Calculated properties

PBEsol predicts that Bi solute substituting for Ta at the screw dislocation with Burgers vector 1/2⟨111⟩ in Ta (Im-3m) (Burgers vector b = 1/2⟨111⟩, ξ = ⟨111⟩, linear defect density of 1 per 8.5 Å) (remark: the same calculation in r2SCAN missed its lab check) has a segregation energy to the dislocation, sign chosen so that positive means attraction of 0.10 eV.

dielectric-dependent r2SCAN hybrid on r2SCAN geometries predicts that V_C at the C core of the Lomer edge dislocation in SiC (F-43m) (Burgers vector 1/2⟨110⟩, line along ⟨110⟩, glide plane (001), core structure: 5/7 ring, one defect per 12.3 Å of line) (remark: the same calculation in r2SCAN missed its lab check in Si; the crystal between the cell's cores is strongly sheared) has a defect–dislocation binding energy for q = +2, positive for attraction of 1.41 eV.

r2SCAN predicts that P replacing N at a screw-type threading dislocation with a c-type Burgers vector in GaN (P6_3mc) ([0001] Burgers vector, [0001] line, energetically preferred core among those found, defect–defect distance along the line 10.4 Å) (remark: this method missed its lab check in Si; the core shifts or is rebuilt, so it depends on the defects' spacing) has a binding energy to the dislocation (positive = attractive) for a mid-gap Fermi level, charge state +2 at the core and 0 in the bulk of 3.20 eV, a defect–dislocation binding energy for q = +1, positive for attraction of 4.39 eV and a defect–dislocation binding energy for q = 0, positive for attraction of 3.11 eV.

RPBE on PBEsol geometries predicts that substitutional Co on the Ru site at a prismatic ⟨a⟩ edge dislocation in Ru (P6_3/mmc) (Burgers vector b = 1/3⟨11-20⟩, dislocation line ∥ [0001], glide plane (1-100), defect spacing along the line 8.5 Å) (remark: the same calculation in r2SCAN missed its lab check in other metals) has a segregation energy to the dislocation, sign chosen so that positive means attraction of 0.52 eV.

r2SCAN gives As on Ga's site at the Ga core of the 90° Shockley partial in GaAs (F-43m) (Burgers vector 1/6⟨112⟩, line along ⟨110⟩, glide plane (111), core structure: glide set, with the double-period reconstruction, one defect per 16.0 Å of line) (remark: this method missed its lab check in Si; includes the potential of a charged line, which depends on the cell) a binding energy to the dislocation (positive = attractive) for a mid-gap Fermi level, charge state +2 at the core and +1 in the bulk of 1.57 eV, a defect–dislocation binding energy for q = +2, positive for attraction of 1.83 eV and a defect–dislocation binding energy for q = +1, positive for attraction of 1.46 eV.

RPBE on PBEsol geometries gives Ir-site Y impurity at the 60° dislocation (b = 1/2⟨110⟩) in Ir (Fm-3m) (b = 1/2⟨110⟩, line direction ⟨110⟩, slip plane (111), defect spacing of 8.1 Å along the line) (remark: the same calculation in r2SCAN missed its lab check in other metals) a segregation energy to the dislocation, sign chosen so that positive means attraction of 1.81 eV.

HSE06 on r2SCAN geometries gives Sn_Ge at the perfect screw dislocation in Ge (Fd-3m) (Burgers vector 1/2⟨110⟩, line along ⟨110⟩, core structure: glide set, reconstructed with a double period, one defect per 16.1 Å of line) (remark: the same calculation in r2SCAN missed its lab check in Si; an electronic state is unsure) a defect–dislocation binding energy for q = 0, positive for attraction of 0.21 eV.

dielectric-dependent r2SCAN hybrid on r2SCAN geometries gives substitutional Al on the Si site at the Lomer dislocation core in Si (Fd-3m) (Burgers vector 1/2⟨110⟩, line along ⟨110⟩, glide plane (001), core structure: 5/7 ring, one defect per 15.4 Å of line) (remark: the same calculation in r2SCAN missed its lab check; the crystal between the cell's cores is strongly sheared) a defect–dislocation binding energy for q = -1, positive for attraction of 1.02 eV.

r2SCAN on PBEsol geometries gives substitutional Pt (Cu site) at the 1/2⟨110⟩ dislocation of edge character in Cu (Fm-3m) (b = 1/2⟨110⟩, line direction ⟨112⟩, slip plane (111), defect spacing of 8.7 Å along the line) (remark: this method missed its lab check) a segregation energy to the dislocation, sign chosen so that positive means attraction of 0.15 eV.

HSE06 on r2SCAN geometries gives Mg substituting for Al at an a-type threading edge dislocation (TED) in AlN (P6_3mc) (Burgers vector 1/3⟨11-20⟩, line along [0001], glide plane (1-100), core structure: 4 ring, one defect per 10.0 Å of line) (remark: the same calculation in r2SCAN missed its lab check in Si; the clean core has a lower form, which was corrected for) a defect–dislocation binding energy for q = -1, positive for attraction of 1.57 eV and a defect–dislocation binding energy for q = 0, positive for attraction of 2.22 eV.

RPBE on PBEsol geometries predicts that Rh-site Hf impurity at the 60° dislocation (b = 1/2⟨110⟩) in Rh (Fm-3m) (b = 1/2⟨110⟩, line direction ⟨110⟩, slip plane (111), defect spacing of 8.0 Å along the line) (remark: the same calculation in r2SCAN missed its lab check in other metals) has a segregation energy to the dislocation, sign chosen so that positive means attraction of 0.60 eV.

RPBE on PBEsol geometries gives Al-site Si impurity at the 60° dislocation (b = 1/2⟨110⟩) in Al (Fm-3m) (b = 1/2⟨110⟩, line direction ⟨110⟩, slip plane (111), defect spacing of 8.5 Å along the line) (remark: the same calculation in r2SCAN missed its lab check) a segregation energy to the dislocation, sign chosen so that positive means attraction of 0.14 eV.

PBEsol predicts that substitutional Re (Mo site) at the 1/2⟨111⟩ dislocation of edge character in Mo (Im-3m) (b = 1/2⟨111⟩, line direction ⟨112⟩, slip plane (110), defect spacing of 7.7 Å along the line) (remark: the same calculation in r2SCAN missed its lab check in other metals) has a segregation energy to the dislocation, sign chosen so that positive means attraction of 0.28 eV.

RPBE on PBEsol geometries predicts that interstitial sulfur atom at the 1/2⟨111⟩ edge dislocation in W (Im-3m) (b = 1/2⟨111⟩, line direction ⟨112⟩, slip plane (110), defect spacing of 7.7 Å along the line) (remark: the same calculation in r2SCAN missed its lab check) has a segregation energy to the dislocation, sign chosen so that positive means attraction of 5.94 eV.